Calculated properties

## LiCrO2 (C2/m)
PBEsol results
mean Li-site bond distance (CN = 2): 2.059 Å

## Li2 O2 Pb1 (C2/c, No. 15)
r2SCAN results
mean Li-site bond distance (CN = 2): 1.880 Å